First-principles data

[GGA-PBEsol] Br1 Cl1 N2 Th2 (#99), SL with (m, n) = (1, 1): static dielectric constant ε0 = 22